First-principles data

Formula & System & Method & Remark & Result \\
\hline
NiSi(010) (clean surface, Pnma indexing, b = shortest axis) & C atom (bonded to O and 2 C, and to Si of the surface) of intact adsorbed hexafluoroacetylacetone (enol), θ = 0.89 nm⁻² & RPBE ΔSCF on r2SCAN+rVV10 geometries & not checked against measurements; the thin slab distorts; the surface is metastable, as it has a lower form & core-level C 1s binding-energy shift (relative to C bonded to O and 2 C in gaseous Hhfac, 1.31, 1.36 and 1.52 Å from its heavy neighbours, after adding the adsorbate-free surface's work function) -3.03 eV \\
reaction TaCp(CO)4(g) + 3 Al(CH3)3(g) → Al3Ta(s) + CpH(g) + 5/2 C2H4(g) + 4 CO(g) + 4 CH4(g) & - & optB88-vdW//rev-vdW-DF2 & this method missed its lab check, putting depositions too far uphill & ΔE$_{elec}$ of reaction 3.03 eV; free energy change of the reaction at 200 °C, 1 bar of each gas -1.16 eV; free energy change of the reaction at 300 °C, 1 bar of each gas -1.98 eV; free energy change of the reaction at 400 °C, 1 bar of each gas -2.79 eV \\